Computed values

Calculations on MgBeSi2N4 in I-4 with PBE yield a magnetic moment per atom of 0.0 μB/atom.